Computed values

LiAgCSe3 in Cc, P = 1.5 GPa by DFT-PBEsol → distance from Li to its farthest first-shell neighbor 3.033 Å, relative volume change -4.261 %
Cd2HgS3 in I-4m2, +1% (001) biaxial strain by DFT (LDA) → mean atomic volume 24.2 Å^3/atom
TaW in Cmmm by PET-MAD-S 1.6 (machine-learned potential) → incompressibility 191 GPa
TaNbBi2 in Imm2 by PET-OMAD-S (machine-learned potential) → formation energy from the elements 0.36 eV per atom
Ga5N2P2As in R3m, -1% uniaxial strain along [0001] by DFT-PBE → average Poisson strain 0.226 %
CaLuScTe2Se2 in P2/m by revPBE (remark: doubtful) → effective mass of electrons 0.36 m_0
ZrTiS2Se2 in P3m1, -3% biaxial strain in the (0001) plane, other dimensions held by DFT-HSE06 (remark: doubtful: the step to a band edge, which was taken from another method's bands, may not hold here) → calculated E_g 0.00 eV
fcc Re by PET-OMAD-S (machine-learned potential) → incompressibility 368 GPa [experiment: Re (P63/mmc): bulk modulus = 372 GPa (300 K)]
W2MoGeSi5 in Cm by PET-OMAD-S (machine-learned potential) → incompressibility 206 GPa
Pb3HgNbP4 in P-43m, P = 8 GPa by DFT-PBEsol → average DOS within approximately ±0.2 eV of the Fermi level 0.427 states/eV per atom
Ru2Co3Au3 in P4mm, +2% uniaxial strain along [100] by DFT-PBEsol → average DOS within approximately ±0.2 eV of the Fermi level 1.175 states/eV per atom, spin polarization near E_F -31.15 %, maximum spin magnetic moment on a single atom 1.762 Bohr magnetons, elastic strain energy 1.815 meV atom⁻¹, uniaxial stress (tension positive) 2.318 GPa
Al4TeSe2S in P3m1, +1.5% biaxial (0001) strain at constant perpendicular cell length by PBE+D3(BJ) → lowest zone-center optical phonon frequency (negative if imaginary) 21.55 1/cm, average ε_∞ 6.992, long-wavelength index of refraction (isotropic average) 2.644